First-principles data

crystal  system  method  remark  passivation reaction energy, atom exchange with N2 and O2 molecules, negative for an exothermic reaction, with the Fermi level at mid-gap of amorphous InGaZnO4 [eV]
O vacancy with 2 of its neighboring O swapped for 2 N, near the a-Al2O3/a-InGaZnO4 interface  0.2 angstroms inside the InGaZnO4 (amorphous) from interface 1  HISS  one site in one model; a lower structure may be missing; includes a wider rearrangement of the stack; an unsure charge correction; not checked against measurements  5.77
V_O–N complex (2 N in place of 2 O next to the vacancy) near the a-SiO2/a-InGaZnO4 interface in model 2  0.4 angstroms inside the SiO2 (amorphous) from interface 1  HISS  one site in one model; includes a wider rearrangement of the stack; not checked against measurements  8.09